First-principles data

crystal  system  theory  remark  E_seg (best site, relative to the matching site in bulk TiSi2, negative if bound) [eV]
C54 TiSi2 (131) twin boundary with Mo substituting for Si  1.37 solute atoms per nm², axes named a < b < c  DFT-PBEsol  not checked against measurements  -0.99